First-principles data

At the HSE06 + one-dimensional multiphonon theory level, Os substituting for Zr in monoclinic zirconium oxide (N↑ − N↓ equivalent to 0 μB at q = -2 and 1 μB at q = -3, higher-lying local minimum at q = -2) (remark: a lower electronic state was found; one charge is never the lowest (negative U); such values missed their lab check badly, and real capture can be far faster) shows a σ_n (direct multiphonon, 300 K, q = -2) of 1.5e-19 cm², a σ_n (direct multiphonon, 150 K, q = -2) of 5.3e-21 cm², a σ_n (direct multiphonon, 450 K, q = -2) of 9.3e-19 cm², a nonradiative electron capture coefficient at 300 K, direct multiphonon emission, for a center initially in charge state -2 of 1e-12 cm³/s and an apparent activation energy for thermally activated electron capture, from σ_n(T) near 300 K, capture at charge -2 of 0.12 eV.
According to rev-vdW-DF2, the band of the bend of SiH bonded to Cl and two Si (the lower in wavenumber of 2 such; one mode per cell) at the reacting site before the step Cl* + H* → HCl(g) (with one atom from each of two neighbouring top atoms that aren't dimerised (SiH-Cl and GeH-H); each site atom also has an outer H) on Si(001)-2×1 with adsorbed H on all spectator sites (cell area 2.4 nm²) (remark: not checked against measurements) has an IR intensity per cell with the field normal to the surface of 0.0 km/mol.
At the r2SCAN-D4//PBE0-D3(BJ) level, the gas-phase reaction Ti(CH3)2Cp2 → Ti(CH3)2Cp + Cp (remark: not checked against measurements) shows a reaction enthalpy at 298 K of 320.9 kJ mol⁻¹.
According to rev-vdW-DF2, C2H2 on O-precovered Mo(110) (10.7 O/nm²) (surface cell area 1.12 nm²) (remark: the layer has a lower arrangement that the search missed) has a net QTAIM charge on the adsorbate of -0.90 e, a ΔΦ (after minus before adsorption) of -0.10 eV and an upper end of the adsorbate's harmonic vibrational spectrum of 2999 cm^-1.
At the rev-vdW-DF2 level, the reaction Mo(N(CH3)2)4* + H* → Mo(N(CH3)2)3* + HN(CH3)2* on Si-terminated tetragonal MoSi2(112) (remark: this method missed its lab check; the path may rise further; only an estimate, as no saddle converged) shows an E_a relative to separately adsorbed reactants of 0.73 eV.
According to PBE0-D3(BJ)//ωB97X-D3(BJ), the gas-phase reaction e + TaI → Ta⁺ + I + 2e (remark: not checked against measurements; includes a large, rough spin-orbit shift; a ground state's spin is unsure; an atom's spin-orbit lowering may be too small) has a thermochemical onset at 0 K of 10.19 eV.
According to rev-vdW-DF2, the reaction SiH2CH2CHCH2* → SiHCH2CHCH2* + H* on Si-terminated NiSi2(111) (remark: the saddle is mainly another motion than the bond's breaking) has a breaking Si-H bond distance at the TS of 1.52 Å, an imaginary frequency of the transition state (magnitude, rigid slab) of 97 cm^-1, a net charge on the adsorbate at the saddle point (Bader partitioning) of -1.04 e and a zero-point vibrational energy correction to the forward reaction barrier of -0.03 eV.
According to ωB97X-D3(BJ), gaseous WCl5(OEt)⁻ (doublet, anion of: pentachloro(ethoxo)tungsten) has a largest ∠Cl–W–O of 170 deg.
According to rev-vdW-DF2//r2SCAN+rVV10, the reaction Si2H6(g) → SiH3* + SiH3* (dissociative adsorption) at two bonded surface atoms (bare Ge and bare Ge) on otherwise H-covered Si(110) (1.25 nm² cell) (remark: r2SCAN+rVV10 missed its lab check on barriers) has an activation energy with respect to the adsorbed reactant of 0.85 eV, a transition state energy with respect to the isolated reactants of 0.46 eV, a backward reaction barrier of 2.22 eV and an overall energy barrier (largest rise from any state to a later one) of 0.85 eV.
At the ωB97M-V//ωB97X-D3(BJ) level, the gas-phase dissociation Rh(hfac)(CO)⁻ → Rh(hfac)⁻ + CO (hfac: hexafluoroacetylacetonato) (remark: not checked against measurements; spin-contaminated) shows a dissociation energy at 0 K of 2.60 eV.
At the rev-vdW-DF2 level, Al(CH3CH(CH2)CH3)Br2 fragment on the aluminum-terminated Al3Ti(110) surface (remark: this method missed its lab check) shows an E_ads (negative if bound) of -2.01 eV and a formation energy referenced to solid Al and gas-phase HBr, CH4 and H2 of -1.61 eV.
At the DFT-r2SCAN level, the 10 non-hydroxyl O atoms (those within 4 Å of the defect) at interstitial H (charge +1; as a hydroxyl; nearest metals Zn at 2.3 Å, Zn at 2.5 Å, In at 2.7 Å, Zn at 2.7 Å and In at 2.9 Å) in amorphous In-Zn oxide (In:Zn = 1:1) (remark: not checked against measurements; a learned potential made the glass; includes a lasting rearrangement of the glass; without the cell's charged background, about 0.2 eV higher per unit of positive charge) shows a site-averaged initial-state O 1s CLBE shift relative to the same sites without the defect of -0.03 eV.
At the CCSD(T)//ωB97X-D3(BJ) level, the gas-phase dissociative ionization e⁻ + GeMeCl3 → GeMeCl2 + Cl⁺ + 2 e⁻ (remark: not checked against measurements) shows a thermochemical onset at 0 K of 16.97 eV.
At the LAK ΔSCF on r2SCAN geometries level, an O atom (neighbours Ga at 1.88 Å (which has 5 O), Ga at 2.02 Å (5 O), In at 2.20 Å (6 O), In at 2.23 Å (5 O)) in amorphous indium-gallium oxide (1:1 In:Ga) (melt-quench model no. 2, without defects) (remark: not checked against measurements; a learned potential made the glass) shows an O 1s chemical shift in binding energy, referenced to the average of all O sites in the defect-free film of 0.19 eV.
According to r2SCAN+rVV10, the reaction MoOF4 → MoF4* + O* on clean W(110) (1.13 nm² supercell) (remark: this method missed its lab check on barriers; a higher saddle may lie on the way) has a TS energy relative to separated reactants of -4.27 eV and a largest on-path barrier, referenced to a local minimum along the path of 0.16 eV.
At the HSE06 ΔSCF on r2SCAN+rVV10 geometries level, an O atom (in ClMoO2; bonded to Mo; one of 2 alike) of the adsorbed product of the step O-H* + MoO2Cl2 → O-MoO2Cl* + HCl on GaAs(110) with one OH on each surface Ga atom and one H on each surface As atom (adsorbed at an areal density of 0.74/nm²) (remark: its lab check passed, but had no case like this; the surface is metastable, as it has a lower form; the product may have lower forms; less sure, as electrons probably drifted into a level that the hole pulls down) shows an O 1s BE (vs. E_vac of the adsorbate-free surface, one-point calibration to experiment) of 535.82 eV.
According to RPA+rSE@PBEsol//r2SCAN+rVV10, MeNH2 adsorbed on bare α-Al2O3(0001) (coverage 0.73 per nm², intact) has an adsorption energy E_ads (negative = exothermic) of -2.00 eV.
According to a collision-limit estimate on CCSD(T)//PBE0-D3(BJ), the gas-phase reaction B(iPr)Cl2 → BCl2 + iPr (remark: not checked against measurements) has a log10 of the upper-bound first-order rate constant (s⁻¹) in the high-pressure limit at 200 °C of -26.2, a log10 of the upper-bound first-order rate constant (s⁻¹) in the high-pressure limit at 300 °C of -18.2 and a log10 of the upper-bound first-order rate constant (s⁻¹) in the high-pressure limit at 400 °C of -12.6.
At the transition-state theory on r2SCAN+rVV10 level, one N2 molecule in a-SiO2 (bottleneck of one cell, ring = 9 Si + 9 O, d(bottleneck center–nearest atom) = 2.58 Å in the unperturbed host, guest–host d_min = 2.75 Å for N···O) (remark: not checked against measurements; a learned potential made the glass; uncertain by an order of magnitude or more) shows a decimal logarithm of the permeability P (mol m⁻¹ s⁻¹ Pa⁻¹) of that simulation cell in the dilute-gas limit at 25 °C of -15.7, a decimal logarithm of the permeability P (mol m⁻¹ s⁻¹ Pa⁻¹) of that simulation cell in the dilute-gas limit at 200 °C of -15.2, a decimal logarithm of the permeability P (mol m⁻¹ s⁻¹ Pa⁻¹) of that simulation cell in the dilute-gas limit at 400 °C of -14.9 and a decimal logarithm of the permeability P (mol m⁻¹ s⁻¹ Pa⁻¹) of that simulation cell in the dilute-gas limit at 900 °C of -14.4.
According to r2SCAN ΔSCF on r2SCAN+rVV10 geometries, a C atom (in C5MoO5; bonded to O and Mo; C-O 1.15 Å, C-Mo 1.97 Å) of the adsorbed product of the step Mo(CO)6 → Mo(CO)5* + CO on HfO2(-111) (monoclinic, hydroxylated, 2.3 terminal OH nm⁻² + 2.3 bridging OH nm⁻²) (adsorbed at an areal density of 0.76/nm²) (remark: its lab check passed, but had no case like this; the product may have lower forms) has a C 1s BE (vs. E_vac of the adsorbate-free surface, one-point calibration to experiment) of 291.53 eV.
At the LAK on r2SCAN geometries level, an O atom (neighbours Ga at 1.85 Å (which has 4 O), Zn at 1.89 Å (3 O), Zn at 1.98 Å (4 O); 3.93 Å from the defect) at an O vacancy (charge +2; the missing O was bonded to 2 Ga and 1 Zn; nearest metals Zn at 1.8 Å, Ga at 2.2 Å, Ga at 2.3 Å, Zn at 2.9 Å and Zn at 3.4 Å) in amorphous InGaZnO4 (remark: such values missed their lab check; a learned potential made the glass) shows a C_Q(¹⁷O) of 4.89 MHz and an electric-field-gradient (EFG) asymmetry η of 0.25.
According to transition-state theory on optB88-vdW//r2SCAN+rVV10, the reaction Hf(NMe2)4 → C8H23HfN4* + H* (by C-H scission; Hf(NMe2)4 = tetrakis(dimethylamido)hafnium) at a full inhibitor layer of thiophene (bound by thiophene → C4H3S* + ½ H2; 4.7 per nm²), less one molecule per cell, on clean Cu(111) (in-plane cell area 1.48 nm², pressure of the gas 10 Pa) (remark: not checked against measurements; with estimated vibrations) has an Arrhenius activation energy of the reaction from the adsorbed state at 250 °C of 1.22 eV, a log10 k_fwd (k_fwd in s⁻¹, adsorbed reactant) at 250 °C of -1.8 and a log10 of the reaction probability per surface collision at 250 °C of -12.3.
At the DFT-PBEsol level, the band of the O-H stretch of OH bonded to Si (the higher in wavenumber of 2 such; one mode per cell) on amorphous Si2N2O with 1.7 NH2, 3.4 OH and 3.4 NH per nm² (1.2 nm² cell) (remark: such values missed their lab check in r2SCAN+rVV10; one small patch, and a learned potential made the glass) shows a harmonic wavenumber of 3703 cm^-1.
According to scalar-relativistic ωB97M-V, an isolated pair of neutral Mo and Hg atoms (lowest electronic state found, relative to the separate atoms) (remark: not checked against measurements) has an interaction energy at a separation of 0.9 Å of 439.6 eV, an interaction energy at a separation of 1 Å of 273.2 eV, an interaction energy at a separation of 1.1 Å of 174.2 eV, an interaction energy at a separation of 1.2 Å of 113.7 eV, an interaction energy at a separation of 1.3 Å of 75.75 eV and an interaction energy at a separation of 1.4 Å of 51.53 eV.